Task: estimate the PBEsol result for C14 Mn2Zr.
Answer: net magnetic moment μ 0.3 μB per atom

Task: estimate the LDA result for the Mn-Ru-Co compound Mn2RuCo (#47).
Answer: net magnetic moment μ 1.1 μB per atom

Task: estimate the PBE result for W4CoNi (R-3m) (at 9 GPa).
Answer: net magnetic moment μ 0.1 μB per atom

Task: estimate the PBE+U result for the zinc bismuth vanadium oxide Zn4BiVO8 (#12).
Answer: net magnetic moment μ 0.0 μB per atom

Task: estimate the WC result for BaCoSO (Cmcm) (+2.25% uniaxial strain along [010], other dimensions held).
Answer: net magnetic moment μ 0.7 μB per atom

Q: What does revPBE give for the Mn-Fe-Pd-Ni compound MnFePd3Ni3 (#25)?
A: The net magnetic moment μ is 1.2 μB per atom.

Q: What does PBE give for the calcium manganese cobalt oxide Ca2MnCoO6 (#123)?
A: The net magnetic moment μ is 0.5 μB per atom.

Task: estimate the PBE result for NiMnB2P2 (#6).
Answer: net magnetic moment μ 0.3 μB per atom

Q: What does AM05 give for the Ag-Cu-Ti compound Ag2CuTi (#123) (16 GPa)?
A: The net magnetic moment μ is 0.4 μB per atom.

Task: estimate the r2SCAN result for the nickel titanium fluoride NiTiF6 (#225).
Answer: net magnetic moment μ 0.2 μB per atom

Task: estimate the PBEsol result for Fe6PtNi (P4/mmm) (+2% biaxial strain in the (001) plane, other dimensions held).
Answer: net magnetic moment μ 2.2 μB per atom

Task: estimate the PBEsol result for the manganese aluminum fluoride MnAlF5 (#63) (FM).
Answer: net magnetic moment μ 0.7 μB per atom

Task: estimate the LDA result for the lead iron tin oxide PbFe2SnO6 (#123).
Answer: net magnetic moment μ 0.5 μB per atom

Q: What does LDA give for FeCoF2Cl2 (Cmmm)?
A: The net magnetic moment μ is 0.2 μB per atom.

Q: What does PBE+U give for the strontium lutetium manganese oxide SrLu2Mn2O7 (#12)?
A: The net magnetic moment μ is 0.7 μB per atom.

Q: What does HSE06 give for a sheet of FeI2 (+2% biaxial strain in its plane) (remark: not the ground state)?
A: The net magnetic moment μ is 1.3 μB per atom.

Q: What does r2SCAN give for the La-Ni-Cu compound LaNi4Cu (#187)?
A: The net magnetic moment μ is 0.2 μB per atom.

Q: What does PBE give for the Mo-Co-Al compound MoCo2Al (#225) (+3% axial strain in the [001] direction)?
A: The net magnetic moment μ is 0.6 μB per atom.

Task: estimate the PBEsol result for VMoO5 (Amm2) (on the lattice of NbMoO5).
Answer: net magnetic moment μ 0.1 μB per atom

Task: estimate the LAK result for the tungsten rhenium selenide WReSe4 (#187).
Answer: net magnetic moment μ 0.2 μB per atom

Task: estimate the PBE+D3(BJ) result for Pt3TiSSe7 (#156) ((11-20) in-plane biaxial strain of -1.2%).
Answer: net magnetic moment μ 0.0 μB per atom

Q: What does PBEsol give for GdCuAl3 (I4mm)?
A: The net magnetic moment μ is 1.4 μB per atom.

Task: estimate the PW91 result for FeMnLiNi (Pmmm).
Answer: net magnetic moment μ 1.7 μB per atom

Q: What does PBE give for MnFeCo3Ni3 (R-3m)?
A: The net magnetic moment μ is 1.4 μB per atom.